Calculated properties

* cubic gallium monoarsenide (GaAs) (space group F-43m), Li interstitial at the (111) ISF, charge state +1, relative to its most stable bulk site on the lower-energy side of the polar fault: r2SCAN (VASP) (remark: not checked against measurements; a relaxation didn't converge; uncertain by about 0.005 eV from the potential step across the fault) site energy at 1.6 Å from the fault center toward the cation face, next to 3 As and 3 Ga -0.026 eV, site energy at 1.7 Å from the fault center toward the cation face, next to 1 Ga and 1 As 0.489 eV, relative defect energy ΔE at a site with 3 arsenic and 3 gallium neighbours, 3.3 Å from the fault mid-plane on the anion-face side 0.519 eV, relative energy of the site coordinated by 4 As, 4.5 Å from the fault centre towards the anion-terminated face -0.010 eV, site energy at 4.5 Å from the fault center toward the cation face, next to 4 Ga and 6 As 0.124 eV, relative energy of the site coordinated by 4 As, 5.3 Å from the fault centre towards the cation-terminated face -0.008 eV
* zircon-type ZrSiO4, P on the Si site next to F on the O site (P_{Si}–F_{O}), charge 0, atom: O with 1 P at 1.57 Å and 2 Zr at 2.24 to 2.27 Å, 1.6 Å from the defect: PBEsol ΔSCF on r2SCAN geometries (remark: such values missed their lab check) change in oxygen 1s binding energy from its perfect-crystal value 0.57 eV
* amorphous 1:4:1 indium-gallium-zinc oxide, O atom (bonded to 2 Ga and 1 Zn at 1.78 to 2.22 Å), undefected host, quenched structure no. 5: HSE06 on r2SCAN geometries (remark: such values missed their lab check; a learned potential made the glass) nuclear quadrupole coupling constant C_Q of ¹⁷O 5.29 MHz
* hydroxylated rutile SnO2(110), with 4.7 terminal OH and 4.7 bridging OH per nm², Si atom (in Cl5Si2; bonded to 3 Cl and Si) of the adsorbed product of the step O-H* + Si2Cl6 → O-Si(SiCl3)Cl2* + HCl (SiCl3 = trichlorosilyl), coverage 0.78 per nm²: PBEsol ΔSCF on r2SCAN+rVV10 geometries (remark: not checked against measurements; the product may have lower forms) ΔBE(Si 2p3/2) vs. Si bonded to 3 Cl and Si in Si2Cl6(g) -1.31 eV